amorphous InGaZnO4 with a surface OH density of 6.9 nm⁻², band of the O-H stretch of OH bonded to Ga and In (one mode per cell) at the reacting site before the step O-H* + O-AlMe2* → (O)2AlMe* + CH4 (earlier: AlMe3 monomer binds at O-H and loses Me as CH4), 1.2 nm² per periodic cell by r²SCAN+rVV10 (remark: one small patch, and a learned potential made the glass; noisy force constants) => Cartesian force constant between the bond's two atoms (along the bond) 49.9 eV/Å²
AlN(0001), with OH on three in four of the top Al atoms and H2O on the rest, band of the O-H stretch of OH bonded to Al (one mode per cell), 1.0 nm² cell by r²SCAN+rVV10 (remark: the slab has an unscreened polarization field; noisy force constants) => Cartesian force constant between the bond's two atoms (along the bond) 49.5 eV/Å²